DFT results

[one-shot HSE06 on r²SCAN+rVV10 orbitals and geometries] a free-standing (001) film of 5 cation layers cut from antipolar orthorhombic (Pbca) Hf0.5Zr0.5O2, indexed on a 10.0 × 5.2 × 5.1 Å cell, Hf and Zr in alternate planes, bare (remark: not checked against measurements; it may have no barrier to the lower form; only metastable): γ_surf (mean of both faces) = 1.75 J m⁻², energy above the bulk monoclinic (P21/c) polymorph = 628.9 meV per cation
[r²SCAN+rVV10 on rescaled PBEsol geometries] Co(501) surface (Fm-3m, #225), stepped surface with (100) terraces, unreconstructed (remark: not checked against measurements): γ_surf = 3.05 J m⁻² [expt.: Co (Fm-3m): mean surface energy = 2.282 J/m² (high temperature, near melting point)]
[PBEsol on r²SCAN+rVV10 geometries] unsupported (-201) thin film of β-phase (C2/m) Ga2O3 with a thickness of 4 cation layers, Miller indices referred to a 12.2 × 3.0 × 5.8 Å cell, clean surface (remark: not checked against measurements): γ_surf (mean of both faces) = 0.93 J m⁻²
[r²SCAN on r²SCAN+rVV10 geometries] free-standing rutile (P42/mnm) SnO2(100) slab with 6 cation layers, 2×1 slab model with a 30 Å² cross section, 3 HF added to each of its two faces (remark: not checked against measurements): γ_surf (mean of both faces, relative to the crystal and free HF at 0 K) = -0.81 J m⁻², total energy referenced to the bulk P42/mnm rutile phase and isolated HF molecules (T = 0 K) = -257.0 meV per cation, reaction energy per HF taken up by the bare film (negative if exothermic) = -1.432 eV
[one-shot HSE06 on r²SCAN+rVV10 orbitals and geometries] a free-standing (001) film of 8 cation layers cut from tetragonal (P42/nmc) HfO2, indexed on a 3.6 × 3.6 × 5.2 Å cell, with 2 × (O replaced by 2 F) on each face per 25 Å² cell (remark: not checked against measurements; it may have no barrier to the lower form; only metastable): γ_surf (mean of both faces, relative to the crystal and free HF and H2O at 0 K) = -0.76 J m⁻², formation energy relative to bulk monoclinic P21/c and gas-phase HF and H2O at 0 K = 4.1 meV per cation, oxygen-to-fluorine substitution energy of the bare film per O replaced by 2 F (reactant HF, byproduct H2O, negative if favorable) = -1.665 eV, change in ionization potential relative to the bare film (from the bulk VBM, averaged over both surfaces) = 0.43 eV
[r²SCAN+rVV10] unsupported (100) thin film of fluorite-structured CeO2 (Fm-3m) with 6 cation layers, with 1 adsorbed HF per face in a 29 Å² surface unit cell (remark: not checked against measurements): γ_surf (mean of both faces, relative to the crystal and free HF at 0 K) = 0.62 J m⁻², ΔE relative to bulk Fm-3m fluorite and free HF (0 K) = 191.3 meV per cation, reaction energy per HF taken up by the bare film (negative if exothermic) = -2.380 eV
[r²SCAN+rVV10] free-standing GeO2(110) (α-PbO2-type parent phase, Pbcn, No. 60, thickness of 2 cation layers), Miller indices referred to a 4.3 × 5.3 × 4.8 Å cell, clean surface (remark: not checked against measurements): γ_surf (mean of both faces) = 1.57 J m⁻², energy relative to bulk rutile (P42/mnm) = 899.4 meV per cation, ΔE_bulk of the parent crystal vs. rutile (P42/mnm) = 99.7 meV per cation, abs(E_vac(top face) − E_vac(bottom face)) = 0.00 eV
[PBEsol on r²SCAN+rVV10 geometries] freestanding (110)-oriented film of rocksalt AlN (Fm-3m, 10 cation layers thick), 2×2 slab model with a 46 Å² cross section, 2 H2O added to each of its two faces (remark: the same calculation in r2SCAN+rVV10 missed its lab check): γ_surf (mean of both faces, relative to the crystal and free H2O at 0 K) = 0.40 J m⁻², reaction energy per H2O taken up by the bare film (negative if exothermic) = -4.334 eV
[r²SCAN+rVV10] a free-standing (0001) film of 4 cation layers cut from hexagonal (P-3m1) La2O3, indexed on a 3.9 × 3.9 × 6.1 Å cell, 2×2 cell, with 1 NH3 taken up on each face per 53 Å² cell (remark: not checked against measurements): γ_surf (mean of both faces, relative to the crystal and free NH3 at 0 K) = 0.78 J m⁻², energy relative to bulk h-phase (P-3m1) and molecular NH3 at 0 K = 325.6 meV per cation, reaction energy per NH3 taken up by the bare film (negative if exothermic) = -0.641 eV
[LDA on r²SCAN+rVV10 geometries] a free-standing (010) film of 4 cation layers cut from polar orthorhombic (Pca21) ZrO2, polar axis c, bare (remark: not checked against measurements; it may have no barrier to the lower form; only metastable): γ_surf (mean of both faces) = 1.91 J m⁻², energy above the bulk monoclinic (P21/c) polymorph = 839.2 meV per cation, abs(E_vac(top face) − E_vac(bottom face)) = 0.00 eV